| crystal | symmetry | system | theory | result |
|---|---|---|---|---|
| half-Heusler ScPtSb | F-43m | - | DFT-PBE | calculated smallest direct gap 0.635 eV |
| Ni4GeSi3 | R3 | -1.5% isotropic strain within the (0001) plane | DFT-PBEsol | energy relative to the unstrained cell 4.434 meV/atom; mean in-plane stress, positive in tension -4.170 GPa |
| VMoCl6 | P-31m | +2% biaxial strain in the (10-10) plane | DFT (r2SCAN) | net moment 0.62 μB per atom |
| InScN2 | P3m1 | - | PET-OMAD-S (machine-learned potential) | volume 14.8 Å³ per atom |